First-principles data

According to rev-vdW-DF2, the reaction BH₃* + Br* → BH₂* + HBr* on the Mo(111) surface (remark: this method missed its lab check; only an estimate, as no saddle converged) has an energy barrier measured from the isolated adsorbed reactants of 2.33 eV.

At the r²SCAN+rVV10//rev-vdW-DF2 level, the reaction Al(CH3)2* + ScBr3* → Al(CH3)2Br* + ScBr2* on Al/Sc-terminated Al3Sc(111) (remark: the same calculation in rev-vdW-DF2 missed its lab check; the saddle is only one stage's, and another may be higher; a lower path, on which other bonds change too, may exist; DFT didn't follow the whole path) shows an energy barrier measured from the isolated adsorbed reactants of 1.17 eV.

At the r²SCAN+rVV10//rev-vdW-DF2 level, c-[C(CHCH)CCHCHCH]* + O* → c-[C(CCH)CCHCHCH]* + OH* on Rh(211) (remark: the same calculation in rev-vdW-DF2 missed its lab check; the slab's lower magnetic state isn't used) shows an energy barrier measured from the isolated adsorbed reactants of 1.42 eV.

According to optB88-vdW//rev-vdW-DF2, the reaction RuCl2* + H* → RuCl* + HCl* on Ru/Si-terminated CsCl-type RuSi(110) (remark: the same calculation in rev-vdW-DF2 missed its lab check) has an energy barrier measured from the isolated adsorbed reactants of 1.54 eV.

According to RPBE//rev-vdW-DF2, the conversion of adsorbed Al(CH₃)₂Cl₂ and adsorbed Rh(CO)₂ into adsorbed Rh(CH₃)(CO)₂ and adsorbed Al(CH₃)Cl₂ on Al/Rh-terminated RhAl(110) (remark: the saddle is only one stage's, and another may be higher; DFT didn't follow the whole path; the saddle is mainly another motion than the bond's breaking) has an energy barrier measured from the isolated adsorbed reactants of 0.94 eV.

According to RPBE//rev-vdW-DF2, conversion of the ring substituent C(C)(CH₃) to C(C)(CH₂) in adsorbed cyclo[C(C(C)(CH₃))CHCHC(CO)CHCH] by O*, with formation of OH*, on Ru(101̄1) has an energy barrier measured from the isolated adsorbed reactants of 1.36 eV.

At the optB88-vdW//rev-vdW-DF2 level, the reaction RhCl(PF3)2* + SiCl3* → Rh(PF3)2* + SiCl4* on Si-terminated MnP-type RhSi(011) (axes b < a < c) (remark: the same calculation in rev-vdW-DF2 missed its lab check; further bonds break past the saddle) shows an energy barrier measured from the isolated adsorbed reactants of 1.12 eV.

According to RPBE//rev-vdW-DF2, the reaction Ir(MeCp)* + O* → Ir(cyclo[C(CH2)CHCHCHCH])* + OH* on Ir(111) (remark: the barrier may be too low, as DFT didn't follow the whole path) has an energy barrier measured from the isolated adsorbed reactants of 1.37 eV.

According to r²SCAN+rVV10//rev-vdW-DF2, the reaction Ti(N(CH3)2)4* + H* → Ti(N(CH3)2)3* + HN(CH3)2* on Al-terminated Al3Ti(110) (remark: the same calculation in rev-vdW-DF2 missed its lab check; may include the slab's own magnetism; only an estimate, as no saddle converged) has an energy barrier measured from the isolated adsorbed reactants of 0.98 eV.

At the r²SCAN+rVV10//rev-vdW-DF2 level, the elementary step TaCl₅* + AlH₃* → AlH₃Cl* + TaCl₄* on Al-terminated Al₃Ta(110) (remark: the same calculation in rev-vdW-DF2 missed its lab check) shows an energy barrier measured from the isolated adsorbed reactants of 0.63 eV.

At the r²SCAN+rVV10//rev-vdW-DF2 level, the reaction of surface-bound NH₃ with one iodine adatom to yield NH₂ and HI, both adsorbed, on the Si-terminated (210) face of TiSi (b axis shortest, a axis longest) (remark: the same calculation in rev-vdW-DF2 missed its lab check; a lower minimum lies just before the saddle) shows an energy barrier measured from the isolated adsorbed reactants of 1.84 eV.

At the optB88-vdW//rev-vdW-DF2 level, the reaction CHNC(CH₃)NC* + O* → CNC(CH₃)NC* + OH* on the Ni(111) surface (remark: the same calculation in rev-vdW-DF2 missed its lab check) shows an energy barrier measured from the isolated adsorbed reactants of 1.10 eV.